First-principles data

When Ba₂Sr₃Sb₃ (P6₃/mcm) (face: (0 0 1)) is calculated with r²SCAN+rVV10, the {0001} Wulff area fraction is 7 %. We ran r²SCAN+rVV10 on Zr₆AuBi₂ (P6̄2m) (face: (0 0 1)) and found that its {0001} Wulff area fraction is 2 %. We ran r²SCAN+rVV10 on TlBa₆TiRu₄O₁₈ (P3̄m1) (face: (0 0 1)) and found that its {0001} Wulff area fraction is 64 %. We ran r2SCAN meta-GGA on K2Ti4O9 (P-3c1) (face: (0 0 1)) (remark: with most of the surface rearranged) and found that its {0001} Wulff area fraction is 42 %.